Calculated properties

r²SCAN run on tetragonal NiRu6Al [P4/mmm, No. 123], lattice parameters set to NiCu6Al values finished: density of electronic states g(E) within roughly 0.2 eV on either side of the Fermi level = 1.047 states/eV per atom, Hill shear modulus = 159.4 GPa, aggregate Young's modulus Y (VRH) = 433.1 GPa, elastic stiffness coefficient c11 = 633.1 GPa, elastic stiffness coefficient c12 = 393.2 GPa, elastic stiffness coefficient c13 = 479.1 GPa
r²SCAN run on hexagonal Hf4ScGaN2 [P-6m2, No. 187], uniaxially strained by +2% along [1-100], zero transverse strain finished: density of electronic states g(E) within roughly 0.2 eV on either side of the Fermi level = 0.478 states/eV per atom, E_strain = 5.411 meV atom⁻¹, applied uniaxial stress (σ > 0 for tension) = 5.284 GPa
vdW-DF-cx run on monoclinic Ca2RuRhO6 [C2/m, No. 12] finished: density of electronic states g(E) within roughly 0.2 eV on either side of the Fermi level = 0.737 states/eV per atom
LDA run on tetragonal Cr2B [I4/mcm, No. 140], [001] axis strained uniaxially by +2% finished: density of electronic states g(E) within roughly 0.2 eV on either side of the Fermi level = 0.873 states/eV per atom, E_strain = 4.378 meV atom⁻¹, applied uniaxial stress (σ > 0 for tension) = 8.027 GPa